{"formula": "monoclinic zirconia", "sg": "P2_1/c", "case": "pair made of magnesium at the zirconium position and nitrogen at the oxygen position, charge +2, spin 1/2, on the O site with 3 Zr at a mean 2.09 Å, about C1 symmetry, nucleus: Zr with 6 O at 2.00 to 2.30 Å and 1 N at 2.63 Å, 2.63 Å from the atom with the most spin", "xc": "HSE", "remark": "the isotropic part is numerically unsure by about 3 MHz; the isotropic part lacks core polarization", "⁹¹Zr hyperfine interaction tensor eigenvalue closest to zero [MHz]": 6.36, "zirconium-91 principal hyperfine coupling (intermediate in magnitude) [MHz]": 14.9, "⁹¹Zr principal hyperfine coupling constant of largest magnitude [MHz]": 15.5}